DFT results

According to HISS, SrTiSi2O7 (space group Cmcm) (-0.75% uniaxial strain along [001]) has a cell volume per atom of 12 A^3/atom.
At the HSE06 level, cubic CaYAuAg (space group No. 216) shows a theoretical energy band gap of 0.0 eV.
According to PBEsol, SrZrCu2 (space group P4/mmm) has a Debye characteristic temperature from elastic data of 269.0 K.
According to HLE17, K2CaCdSb2 (space group P-4m2) (+2.4% uniaxial strain along [100], other dimensions held) has a theoretical lowest direct band-gap energy E_dir of 1.111 eV.